- Sr2PdNi3Ge4 [C222], Ga substituting for Ge (site 1 of 3), 1 in 12: PBEsol a 5.941 Å, b-axis lattice constant 5.950 Å, cell parameter along the c axis 9.842 Å, mean distance between the dopant and its 4 nearest neighbours 2.449 Å, lattice volume change on a per-atom basis 0.035 %
- InAl3Sb4 [R3m], (11-20) surface, 11.1 Å film: N12 valence band maximum below the vacuum level 4.5 eV
- BiAs7Se12 [Pm]: r2SCAN (remark: doubtful: the cell and its end members may not have kept one structure) ΔE_mix vs. Pnma Bi2Se3 and Pnma As2Se3 10.94 meV atom⁻¹
- U4Ir4GaSn [P4/m, No. 83]: LDA magnetic moment per atom 0.2 μ_B/atom
- B11 TiAg [P4/nmm, No. 129], substitutional Au impurity at the Ti site (AuTi), 1 in 16: r2SCAN density of electronic states g(E) within roughly 0.4 eV on either side of the Fermi level 0.607 states/eV per atom
- V2Mo [I4/mmm, No. 139]: LDA density of electronic states g(E) within roughly 0.2 eV on either side of the Fermi level 1.187 states/eV per atom, mean magnitude of the group velocity on the Fermi surface 4.037 10⁵ m/s
- K4AgCl5 [I4, No. 79], (100)-oriented surface, 19.1 Å film: r2SCAN E_surf 0.2 J/m^2
- Ti4AuInC2 [P-6m2], (11-20) surface, 7.7 Å film: HSE03 calculated energy gap 0.0 eV
- Ga3BAs4 [P1, No. 1]: HISS calculated max. energy gap near EF 1.465 eV, calculated ε(lowest unoccupied) − ε(highest occupied) 1.465 eV
- RhPt2Cu8 [C2/m, No. 12], (100)-oriented surface, 12.7 Å film: r2SCAN density of electronic states g(E) within roughly 0.2 eV on either side of the Fermi level 0.466 states/eV per atom
- Y2CoAl [P4/mmm, No. 123], substitutional Zn impurity at the Al site (ZnAl), 1 in 8: r2SCAN (remark: doubtful) total spin moment per cell 6.314 μB
- Ca3Cu2Mn2Sb4 [P-3m1, No. 164], neutral Ca vacancy (VCa) (9-fold site), 33-atom cell, from the pure elements: PBEsol formation energy E_f 3.0 eV
- Ba5Ag [P4/mmm]: r2SCAN a 4.228 Å, cell parameter along the c axis 18.36 Å, density ρ 4.021 g cm⁻³, mean nearest-neighbour distance 3.890 Å, minimum distance between any two atoms 3.552 Å
- PdCuAl2 [Fm-3m, No. 225]: r2SCAN+SOC (remark: doubtful: it includes the strain energy of another functional's geometry) formation energy per atom -0.6 eV/atom
- Pt7Ag4 [C2/m, No. 12]: PET-MAD-S 1.6 (machine-learned potential) atomic volume 16 Å3/atom
- AuAgSb [F-43m, No. 216], (110)-oriented surface, 18.2 Å film: r2SCAN mean nearest-neighbour distance 2.749 Å, film thickness (nucleus to nucleus) 16.77 Å, minimum distance between any two atoms 2.669 Å
- Pd4Ag3AuZn2 [Amm2]: r2SCAN density of electronic states g(E) within roughly 0.4 eV on either side of the Fermi level 0.247 states/eV per atom, Hill shear modulus 44.93 GPa, VRH Young's modulus 121.7 GPa, ΔE_mix vs. I4/mmm Pd2Au2Zn and I4/mmm Pd2Ag2Zn -13.65 meV atom⁻¹, Poisson's ratio from the Hill-averaged bulk and shear moduli 0.355, vL (polycrystal) 4.154 km s⁻¹
- Au2Ag [I4/mmm], neutral B interstitial, 27-atom cell, Ag-rich: PBEsol (remark: doubtful) formation energy E_f 1.8 eV
- MgPbSnSe3 [P3m1, No. 156], (11-20)-oriented surface, 6.2 Å film: HSE06 conduction band minimum below the vacuum level 3.9 eV
- ZrCuSi [Pnma, No. 62], (001)-oriented surface, 10.8 Å film: r2SCAN calculated energy gap 0.0 eV
- Ba4CuAgAu2O8 [I4/mmm]: r2SCAN density of electronic states g(E) within roughly 0.4 eV on either side of the Fermi level 0.619 states/eV per atom, ΔE_mix vs. P4/mmm Ba2CuAuO4 and P4/mmm Ba2AgAuO4 -7.463 meV atom⁻¹
- Cu2ZnSiS2Te2 [Fmm2, No. 42]: SevenNet-0 (machine-learned potential) formation energy per atom -0.3 eV/atom
- WMo3 [Fm-3m]: MS2 reflectance at 589 nm 55.82 %, refractive index n (λ = 589 nm) 4.177, 589 nm extinction coefficient 3.320, refractive index n (λ = 193 nm) 1.016, 193 nm extinction coefficient 3.312
- Mg2Cd3HgTe6 [P-4m2, No. 115], substitutional In impurity at the Mg site (InMg), 1 in 8: HSE06 (remark: doubtful: it includes the strain energy of another functional's geometry) substitution energy 2.1 eV
- La2Pd5P2 [P4/mmm, No. 123]: r2SCAN density of electronic states g(E) within roughly 0.4 eV on either side of the Fermi level 0.283 states/eV per atom
- kieserite-type H2MnSeO5, neutral Mn vacancy (VMn), 36-atom cell: PBEsol (remark: not the ground state) total spin moment per cell 13 μB, maximum atom-resolved spin moment 4.093 μB
- Li2ZnSiS4 [I-4, No. 82], (100)-oriented surface, 5.5 Å film: PET-OMat-S (machine-learned potential) E_surf 0.5 J/m^2
- CaSc2In3 [P4/mmm, No. 123], substitutional La impurity at the Ca site (LaCa), 1 in 4: HSE06 density of electronic states g(E) within roughly 0.4 eV on either side of the Fermi level 0.483 states/eV per atom
- Cs2InBr5 [I4mm, No. 107]: SG4 c44 3.92 GPa, frequency of the highest optical mode at Γ in the computed cell 212.9 cm-1, Poisson's ratio from the Hill-averaged bulk and shear moduli 0.307, vL (polycrystal) 1.764 km s⁻¹, polycrystalline shear wave velocity 0.930 km s⁻¹, elastic Debye temperature θD 89.29 K
- ZrNi2Si2 [I4/mmm, No. 139], substitutional Co impurity at the Ni site (CoNi), 1 in 10: r2SCAN+rVV10 density of electronic states g(E) within roughly 0.4 eV on either side of the Fermi level 0.524 states/eV per atom, degree of spin polarisation around EF -6.72 %, total spin moment per cell 2.025 μB, maximum atom-resolved spin moment 1.119 μB
- Pt4Cu3 [R3, No. 146]: BEEF-vdW density of electronic states g(E) within roughly 0.4 eV on either side of the Fermi level 0.782 states/eV per atom
- Ag4CuAl3 [P2/m, No. 10], (110)-oriented surface, 12.3 Å film: r2SCAN+D4+SOC density of electronic states g(E) within roughly 0.2 eV on either side of the Fermi level 0.286 states/eV per atom